Calculations on the conversion of adsorbed MoBr₄ and adsorbed SiH₃ into adsorbed MoBr₃ and adsorbed SiH₃Br on Si-terminated Mo₅Si₃(110) with optB88-vdW//rev-vdW-DF2 (remark: the same calculation in rev-vdW-DF2 missed its lab check; close to its periodic image, so may depend on the cell's size) yield an activation barrier with respect to the separately adsorbed reactants of 1.26 eV.
Calculations on ligand exchange in water (C₂H₇NO + [Ir(H₂O)₆]³⁺ ⇌ [Ir(C₂H₇NO)(H₂O)₄]³⁺ + 2 H₂O) (ligand, in any protonation state: ethanolamine) with r2SCAN-D4/SMD//B3LYP-D4 with no outer waters (remark: the same calculation in ωB97M-V/SMD missed its lab check; the method's mean absolute error on like measurements is 10.1 log units) yield a log10 K_assoc at T = 25 °C of 19.0.
Calculations on the ligand transfer F* + SiBr4 → Br* + SiFBr3, which hands Br to a top Sc atom (originally bonded to 5 F) on fivefold site on the (100) surface of ScF₃ (surface area of 1.62 nm² per cell) with HSE06-D3(BJ)//r2SCAN+rVV10 (remark: r2SCAN+rVV10 missed its lab check on barriers; a more strongly bound state lies off this path) yield an Ea,overall (largest rise from any state to a later one, incl. desorption) of 0.47 eV.
With r2SCAN meta-GGA, we obtain for a Ga atom (bonded to 5 O; to 4 O without the defect; 2.41 Å from the defect) at interstitial H (charge +1; as a hydroxyl; nearest metals Ga at 2.4 Å, Ga at 2.6 Å, Ga at 2.7 Å, In at 2.8 Å and In at 2.9 Å) in amorphous In-Ga oxide (In:Ga = 1:5) (remark: such values missed their lab check; a learned potential made the glass; the sign means little, as η is near 1) a gallium-71 quadrupolar coupling C_Q of -17.3 MHz and a quadrupolar asymmetry parameter ηQ of 0.90.